S1 Ta2 (Pbcm), at 600 K | r2SCAN | 100 × F_cubic/F_harmonic at classical thermal displacements 19 | Γ_4ph as a percentage of Γ_total for heat-carrying phonons 6 | percentage of lattice thermal conductivity from wave-like tunnelling 4
F6 O6 Sb4 Zn3 (I-43m) | r2SCAN (remark: has imaginary modes) | optical permittivity ε_opt 3.48 | refraction index 1.86 | birefringence 0.000 | sub-bandgap reflectance 0.091 | electronic contribution to the polarizability 29.4 Å³ per formula unit | maximum polar LO phonon wavenumber 770 1/cm
Cu1 O9 S3 (Cc) | r2SCAN and HSE06 | total (electronic + ionic) dielectric constant 5.5
Al1 C1 O1 Sc1 (R-3m), at 600 K | r2SCAN | intragrain lattice thermal conductivity along a for a grain size of 100 nm 6.4 W/(m·K) | lattice thermal conductivity along the b axis within a single 100 nm grain 6.4 W/(m·K) | lattice thermal conductivity κ_L of an individual 100 nm crystallite along the c axis 4.1 W/(m·K)
Cu1 O8 Pt3 (R-3m), at 300 K | r2SCAN+rVV10 | 100 × F_cubic/F_harmonic at classical thermal displacements 12 | Γ_4ph as a percentage of Γ_total for heat-carrying phonons 4 | percentage of lattice thermal conductivity from wave-like tunnelling 1
YSiBO5 (P31) | r2SCAN | single-axis rms displacement u_rms (Y, 298 K) 0.069 Å | single-axis rms displacement u_rms (Si, 298 K) 0.058 Å | single-axis rms displacement u_rms (B, 298 K) 0.065 Å | single-axis rms displacement u_rms (O, 298 K) 0.079 Å
Mo1 Se1 Te3 W1 (P-6m2) | r2SCAN+rVV10 | vib. free energy (50 K) 30 meV/atom | vib. free energy (100 K) 26 meV/atom | vib. free energy (200 K) 6 meV/atom | vib. free energy (298 K) -25 meV/atom | vib. free energy (600 K) -162 meV/atom | vib. free energy (1000 K) -404 meV/atom
C9H17NO6 (P21) | r2SCAN+rVV10 and r2SCAN | hole Fröhlich parameter α_h 8.68 | average ħω_LO 55 meV
Al2 C2 Sr1 (P-3m1) | r2SCAN | √⟨u_c²⟩ of Sr at 298 K 0.076 Å | 298 K rms displacement ⟨u_⊥c²⟩^(1/2) of strontium atoms 0.071 Å | √⟨u_c²⟩ of Al at 298 K 0.060 Å | 298 K rms displacement ⟨u_⊥c²⟩^(1/2) of aluminum atoms 0.063 Å | √⟨u_c²⟩ of C at 298 K 0.070 Å | 298 K rms displacement ⟨u_⊥c²⟩^(1/2) of carbon atoms 0.065 Å
CaRhIn4 (Pmma) | HSE06 with spin–orbit coupling | undoped conductivity σ along lattice vector a divided by scattering time τ at room temperature 190 ×10¹⁸ per Ω m s | undoped conductivity σ along lattice vector a divided by scattering time τ at 600 K 190 ×10¹⁸ per Ω m s | undoped conductivity σ along lattice vector a divided by scattering time τ at 900 K 200 ×10¹⁸ per Ω m s | undoped electrical conductivity over relaxation time along the b axis at room temperature 470 ×10¹⁸ per Ω m s | undoped electrical conductivity over relaxation time along the b axis at 600 K 460 ×10¹⁸ per Ω m s | undoped electrical conductivity over relaxation time along the b axis at 900 K 460 ×10¹⁸ per Ω m s
Co1 F6 Rb2 (Fm-3m), at 300 K | r2SCAN+U | ω at 50% κ_ph accumulation 47 1/cm | ω at 90% κ_ph accumulation 86 1/cm
K1 O12 P3 Sn2 (R-3c) | r2SCAN (remark: has imaginary modes) | maximum imaginary frequency in the phonon spectrum (given as negative) -82 1/cm | max. phonon frequency 1233 1/cm | highest LO phonon frequency at Γ 1233 1/cm